DFT results

Formula; Symmetry; Case; Functional; Magnetic moment per atom [μB/atom]
Co3Ir5Ru4; C2; -; DFT-PBEsol; 0.06
B2Mn2Zr; I4/mmm; -; DFT-HSE06; 1.12
HHoO (110) surface; F-43m; film 3.7 angstroms in thickness; DFT-PBEsol; 1.33
Fe2Ir; C2/m; (110) surface, 7.9 Å film; DFT-PBEsol; 1.72